orthorhombic AgCNS, vanadium substituting for Ag, 1 out of 8
functional: PET-OMat-S (machine-learned potential)
substitution energy: -0.14 eV

Hf6PdIn2 [P-62m], Sn_In center, 1 out of 6
functional: HSE
substitution energy: -0.72 eV

HfNi2ZnAl4 [I4/mmm], W_Hf center, 1 out of 4
functional: r²SCAN
substitution energy: 1.16 eV

La2Pt4CuSi3 [C222], As_Si center (5-fold site), 1 out of 9
functional: r²SCAN
substitution energy: 0.30 eV

rhombohedral BTO, Lu_Ba center, 1 out of 9
functional: r²SCAN+D3(BJ)-ATM+SOC
remark: doubtful: it includes the strain energy of another functional's geometry
substitution energy: 0.30 eV

Ti2NbSn [P42/mmc], As substituting for Sn, 1 in 8
functional: OFR2
remark: doubtful: it includes the strain energy of another functional's geometry
substitution energy: -0.76 eV

MoCu5 [P4/mmm], Pd_Cu center (site 2 of 3), 1 out of 45
functional: GGA-PBEsol
remark: doubtful
substitution energy: -0.20 eV

Hf3VS8 [P2/m], Ta_Hf center (site 1 of 3), 1 out of 6
functional: PET-OMat-S (machine-learned potential)
remark: doubtful: it includes the strain energy of another functional's geometry
substitution energy: 1.64 eV

YAg2Al2 [Cmme], Cd_Al center (5-fold site), 1 out of 12
functional: PET-MAD-S 1.6 (machine-learned potential)
substitution energy: 0.59 eV

HfZr3TiN5 [I4mm], O substituting for N (next to 4 Hf and 2 Zr), 1 in 25
functional: r²SCAN+D3(BJ)
substitution energy: -1.09 eV

Ba4Ru3O10 [Cmce], Cl_O center (site 1 of 4), 1 out of 20
functional: r²SCAN+D3(BJ)
remark: doubtful: it includes the strain energy of another functional's geometry
substitution energy: 1.78 eV

Hf2Ge [I4/mcm], Cr_Hf center, 1 out of 16
functional: GGA-PBEsol
substitution energy: 1.99 eV